Simulation summary

reaction HfCp2Cl2* → Hf(cyclo[CCHCHCHCH])CpCl2* + H* on Si-terminated HfSi(210) (axes b < c < a) by harmonic transition-state theory on rev-vdW-DF2 (remark: this method missed its lab check on barriers) -> log10 of the forward rate coefficient in s⁻¹ at 200 °C 6.2, log10 of the forward rate coefficient in s⁻¹ at 300 °C 7.3, log10 of the forward rate coefficient in s⁻¹ at 400 °C 8.1, log10 of the reaction probability per incident gas molecule at 300 °C 0.0
cubic Si [Fd3̄m], interstitial lithium atom at the Frank partial dislocation bounding an extrinsic stacking fault, Burgers vector 1/3⟨111⟩, line along ⟨110⟩, fault plane (111), core structure: 5/7 ring, with every atom fourfold, one defect per 15.4 Å of line by r2SCAN -> shortest interatomic distance to Li at the core in charge state +1 2.54 Å, Löwdin Q(Li), core site, charge state +1 0.75 e, distance r from the core center, most stable site, charge state +1 2.5 Å, excess Voronoi volume of its most stable site in the clean dislocation core, for charge state +1 1.1 %